Simulation summary

Y₈P₃Se₄S in R3̄m, no. 166 was studied in DFT (r2SCAN), where its wavelength (dip in reflectance) equals 550 nm and its reflectance (dip in reflectance) equals 9 %.

BaLa4Se5 in C2/m was studied in r2SCAN+rVV10, where its wavelength (dip in reflectance) equals 430 nm and its reflectance (dip in reflectance) equals 8 %.

Sc₂Pd₄GaAl in P3̄m1, no. 164 was studied in DFT (r2SCAN), where its wavelength (dip in reflectance) equals 560 nm and its reflectance (dip in reflectance) equals 35 %.

CaYPd6 in P-6m2 was studied in DFT (r2SCAN), where its wavelength (dip in reflectance) equals 650 nm and its reflectance (dip in reflectance) equals 44 %.

Within DFT (r2SCAN), Zr₃NbN in Pm3̄m, no. 221 is found to have a wavelength (dip in reflectance) of 490 nm and a reflectance (dip in reflectance) of 52 %.

Ba2Pt2In in Immm was studied in DFT (r2SCAN), where its wavelength (dip in reflectance) equals 400 nm and its reflectance (dip in reflectance) equals 39 %.

BaSr2Ni in Cmcm was studied in r2SCAN+rVV10, where its wavelength (dip in reflectance) equals 470 nm and its reflectance (dip in reflectance) equals 53 %.

Within DFT (r2SCAN), BaPdAlSi₂ in I4̄m2, no. 119 is found to have a wavelength (dip in reflectance) of 670 nm and a reflectance (dip in reflectance) of 45 %.

Within DFT (r2SCAN), Mg₃PtSn in C2/m, no. 12 is found to have a wavelength (dip in reflectance) of 670 nm and a reflectance (dip in reflectance) of 56 %.

Sc₂MnSi₂ in P4/mbm, no. 127 was studied in DFT (r2SCAN), where its wavelength (dip in reflectance) equals 700 nm and its reflectance (dip in reflectance) equals 41 %.

Within DFT (r2SCAN), YZrRu in P6̄2m, no. 189 is found to have a wavelength (dip in reflectance) of 690 nm and a reflectance (dip in reflectance) of 51 %.

SrMgCuSn₂ in I4̄m2, no. 119 was studied in DFT (r2SCAN), where its wavelength (dip in reflectance) equals 410 nm and its reflectance (dip in reflectance) equals 43 %.